We ran PBEsol on r²SCAN geometries on vacancy-assisted gold migration in Hf [P63/mmc, No. 194] (on the Hf sublattice, in a pair with one Hf vacancy) (remark: the same calculation in r2SCAN missed its lab check on differences between solutes) and found that its intrinsic diffusion activation energy (equilibrium vacancies) is 3.08 eV and its extrinsic diffusion activation energy (fixed vacancy concentration) is 0.73 eV. We ran r2SCAN on vacancy-assisted iridium migration in TaSi2 [P6222, No. 180] (substitutional on the Ta site, paired with a Ta vacancy, chemical potentials limited by the elemental phases or spontaneous vacancy formation, competing compounds neglected) (remark: this method missed its lab check; an upper bound; a lower path may be missing; diffusion in real samples may be far faster) and found that its activation energy for diffusion including vacancy formation in the tantalum-rich limit is 8.97 eV and its activation energy for diffusion including vacancy formation in the silicon-rich limit is 7.59 eV. When vacancy-assisted osmium migration in TiSi2 [Fddd, No. 70] (Ti-substitutional, in a pair with V_Ti, axes chosen so that c > b > a, rich limits at Δμi = 0 or zero vacancy formation energy, whichever is reached first, without other compounds) is calculated with PBEsol on r²SCAN geometries (remark: the same calculation in r2SCAN missed its lab check; diffusion in real samples may be far faster), the activation energy for diffusion including vacancy formation in the titanium-rich limit is 8.40 eV and the activation energy for diffusion including vacancy formation in the silicon-rich limit is 6.39 eV. We ran PBEsol on r²SCAN geometries on vacancy-assisted germanium migration in PtAl2 [Fm-3m, No. 225] (substitutional on the Al site, paired with an Al vacancy, chemical potentials limited by the elemental phases or spontaneous vacancy formation, competing compounds neglected) (remark: the same calculation in r2SCAN missed its lab check; diffusion in real samples may be far faster) and found that its activation energy for diffusion including vacancy formation in the platinum-rich limit is 2.24 eV and its activation energy for diffusion including vacancy formation in the aluminum-rich limit is 3.54 eV. When vacancy-assisted cobalt migration in RhAl [Pm-3m, No. 221] (substitutional on the Al site, paired with an Al vacancy, chemical potentials limited by the elemental phases or spontaneous vacancy formation, competing compounds neglected) is calculated with r2SCAN (remark: this method missed its lab check; diffusion in real samples may be far faster), the activation energy for diffusion including vacancy formation in the rhodium-rich limit is 2.58 eV and the activation energy for diffusion including vacancy formation in the aluminum-rich limit is 4.37 eV. We ran RPBE on r²SCAN geometries on vacancy-assisted scandium migration in OsAl [Pm-3m, No. 221] (substitutional on the Al site, paired with an Al vacancy, chemical potentials limited by the elemental phases or spontaneous vacancy formation, competing compounds neglected) (remark: the same calculation in r2SCAN missed its lab check; an upper bound; diffusion in real samples may be far faster) and found that its activation energy for diffusion including vacancy formation in the osmium-rich limit is 5.59 eV and its activation energy for diffusion including vacancy formation in the aluminum-rich limit is 6.32 eV. We ran r2SCAN on vacancy-assisted vanadium migration in RuAl [Pm-3m, No. 221] (V on an Ru site next to an Ru vacancy, the lowest-energy complex having V shifted to Al's site, μ limits set by elemental references or spontaneous vacancies, other phases excluded) (remark: this method missed its lab check; an upper bound; diffusion in real samples may be far faster) and found that its activation energy for diffusion including vacancy formation in the ruthenium-rich limit is 3.25 eV and its activation energy for diffusion including vacancy formation in the aluminum-rich limit is 1.83 eV. When vacancy-assisted indium migration in Mo2C [Pbcn, No. 60] (on the Mo site, paired with a V_Mo, axes a < c < b, rich limits from the pure elements or spontaneous vacancy formation, competing phases ignored) is calculated with optB86b-vdW on r²SCAN geometries (remark: the same calculation in r2SCAN missed its lab check; diffusion in real samples may be far faster), the activation energy for diffusion including vacancy formation in the molybdenum-rich limit is 5.23 eV and the activation energy for diffusion including vacancy formation in the carbon-rich limit is 4.95 eV. When vacancy-assisted potassium migration in AuAl2 [Fm-3m, No. 225] (substitutional on the Al site, paired with an Al vacancy, chemical potentials limited by the elemental phases or spontaneous vacancy formation, competing compounds neglected) is calculated with optB86b-vdW on r²SCAN geometries (remark: the same calculation in r2SCAN missed its lab check; may not be converged with the cell's size; diffusion in real samples may be far faster), the activation energy for diffusion including vacancy formation in the gold-rich limit is 0.87 eV and the activation energy for diffusion including vacancy formation in the aluminum-rich limit is 1.53 eV. We ran r2SCAN on vacancy-assisted scandium migration in CuAl2 [I4/mcm, No. 140] (substitutional on the Al site, paired with an Al vacancy, chemical potentials limited by the elemental phases or spontaneous vacancy formation, competing compounds neglected) (remark: this method missed its lab check; an upper bound; diffusion in real samples may be far faster) and found that its activation energy for diffusion including vacancy formation in the copper-rich limit is 1.66 eV and its activation energy for diffusion including vacancy formation in the aluminum-rich limit is 1.90 eV. We ran PBEsol on r²SCAN geometries on vacancy-assisted iridium migration in RuTi [Pm-3m, No. 221] (substitutional on the Ru site, paired with a Ru vacancy, chemical potentials limited by the elemental phases or spontaneous vacancy formation, competing compounds neglected) (remark: the same calculation in r2SCAN missed its lab check; an upper bound; diffusion in real samples may be far faster) and found that its activation energy for diffusion including vacancy formation in the ruthenium-rich limit is 7.12 eV and its activation energy for diffusion including vacancy formation in the titanium-rich limit is 5.61 eV.